Computed values

When the YScGa (1 0 0) surface (P4/nmm) (film thickness 10.6 Å) is calculated with r2SCAN+D3(BJ)+SOC, the near-Fermi-level density of states (DOS, window half-width ≈ 0.2 eV) is 1.437 states/eV per atom. When tin on the aluminum site (Sn_Al) in V₆MoAl (Pm-3) (1 out of 4) is calculated with DFT (r2SCAN), the length of lattice vector a is 4.816 angstrom, the doped-site bond distance d_avg, averaged over the 12 nearest neighbours is 2.753 angstrom and the change in average atomic volume is 1.245 %. We ran DFT (LDA) on the (10-10) surface of Mg3Y3AuCu2 (P-62m) (19.2 Å film) and found that its WF is 3.3 eV. When a neutral vacant hafnium site (Va_Hf) (next to 4 Au, 6 Hf and 3 Zn) in Hf₄AuZn₃ (Pmm2) (32 atoms per supercell) is calculated with DFT (r2SCAN), the near-Fermi-level density of states (DOS, window half-width ≈ 0.4 eV) is 0.795 states/eV per atom.